Simulation summary

Si(100)-(2×1), with one H on each dimer atom, then modified (H replaced by Cl: 6.8 per nm²), recoil ejection of Cl from the surface, kick along the outward normal to the Cl atom, which has 1 Cl-Si bond to the surface and is outermost, 1.18 nm² cell at 0 K
functional: r²SCAN
remark: Bader's method divides the host's own bonds unreliably
average net atomic charge (Bader) per Si atom bonded to it before the recoil is applied: 0.67 e